Calculated properties

tetragonal YRhAl5 (P4/mmm, #123), neutral Y-on-Al antisite (Y_{Al}) (11-fold site), 56-atom supercell, referenced to the pure elements
functional: r2SCAN meta-GGA
remark: doubtful
E_form: 1.54 eV

hexagonal YbB2 (P6/mmm, #191), neutral He interstitial (He_{i}), B-rich limit, 54-atom supercell
functional: r2SCAN meta-GGA
remark: doubtful
E_form: 2.72 eV

tetragonal Ba2AgZn3Sn4 (P-4m2, #115), neutral Ba self-interstitial (Ba_{i}), 30-atom supercell, referenced to the pure elements
functional: r2SCAN meta-GGA
E_form: 3.41 eV

orthorhombic TaWMoP3 (Pmm2, #25), neutral W-on-Ta antisite (W_{Ta}) (site 1 of 2), 48-atom supercell, referenced to the pure elements
functional: SevenNet-l3i5 (machine-learned potential)
E_form: 1.09 eV

rhombohedral Ru2RhCoAl4 (R-3m, #166), neutral Al-on-Rh antisite (Al_{Rh}), 32-atom supercell, referenced to the pure elements
functional: PET-OMat-S (machine-learned potential)
E_form: 1.74 eV

orthorhombic NbW2MoB4 (Amm2, #38), neutral B vacancy (V_{B}) (site 1 of 3), 24-atom supercell, referenced to the pure elements
functional: MS-PBEl
remark: doubtful: it includes the strain energy of another functional's geometry
E_form: 1.45 eV

hexagonal Nb4AuZnC2 (P-6m2, #187), neutral Zn-on-Au antisite (Zn_{Au}), 32-atom supercell, referenced to the pure elements
functional: r2SCAN+SOC
remark: doubtful: it includes the strain energy of another functional's geometry
E_form: 0.22 eV

trigonal NaFeAlH6 (P312, #149), neutral Fe vacancy (V_{Fe}), 72-atom supercell, referenced to the pure elements
functional: DFT (PBEsol)
E_form: 3.29 eV

trigonal InGa2Al3P6 (P3m1, #156), neutral P vacancy (V_{P}) (next to 3 Al and 1 Ga), 48-atom supercell, referenced to the pure elements
functional: r2SCAN meta-GGA
E_form: 4.37 eV

tetragonal Ag12Zn3Ga (P4/mmm, #123), neutral Ag vacancy (V_{Ag}) (site 5 of 5), 32-atom supercell, referenced to the pure elements
functional: PET-OMat-S (machine-learned potential)
E_form: 0.51 eV

LiOH (P4/nmm), neutral O interstitial, 48-atom cell, from the pure elements
functional: r2SCAN+D4
remark: doubtful: it includes the strain energy of another functional's geometry
E_form: 1.16 eV

orthorhombic Pd3Bi (Pmma, #51), neutral Pd vacancy (V_{Pd}) (site 3 of 4), Bi-rich limit, 32-atom supercell
functional: r2SCAN meta-GGA
E_form: 0.29 eV

Ba2Pd6AlB (C2/m), neutral Al-on-Pd antisite, 30-atom cell, from the pure elements
functional: PET-MAD-S 1.6 (machine-learned potential)
E_form: 0.49 eV

GeSi5 (P-6m2), neutral Si vacancy (site 5 of 5), 48-atom cell, Si-rich
functional: DFT (PBEsol)
remark: doubtful: the cell, or its vacuum, may be too small for this result
E_form: 2.61 eV

Zr7As4 (P-1), neutral As interstitial, 44-atom cell, Zr-rich
functional: r2SCAN+SOC
remark: doubtful: it includes the strain energy of another functional's geometry
E_form: 4.30 eV

monoclinic Cd4HgS2Se3 (Cm, #8), neutral Se self-interstitial (Se_{i}), 30-atom supercell, referenced to the pure elements
functional: DFT (PBEsol)
E_form: 1.48 eV